{"compound": "low quartz (silicon(IV) oxide)", "system": "pressure: 4.5 GPa", "method": "HSE", "calculated band gap [eV]": 8.05, "lab value": "SiO2 (quartz, P3121) at ambient pressure: band gap 9.0 eV (approximate)"}